Simulation summary

Calculations on Cd2GeSiAs4 (space group I-4) with HSE06 yield a computed band gap of 0.9 eV.
With r²SCAN+rVV10, we obtain for ZnCd2CaSe4 (space group I-4) an energy of formation of -1.0 eV/atom.
Calculations on the (201) surface of TlSb (space group C2/m) with r2SCAN yield a surface energy of 0.2 J/m2.
Calculations on a (2 2 -1)-oriented surface of johannsenite (MnCaSi2O6) with r²SCAN+U yield a surface energy of 1.1 J/m2.